calcium diselenite (CaSe<sub>2</sub>O<sub>5</sub>) (C2/c), (001)-oriented surface, 5.4 Å thin film by HSE06 hybrid DFT -> calculated smallest direct gap 5.267 eV